Simulation summary

Calculations on C8H8Br2CoN2S2(11-1) (C2/c, No. 15) (H-terminated, with H and C beneath, from the bulk band edges) with hybrid DFT (HSE06) yield an electron affinity of 3.77 eV.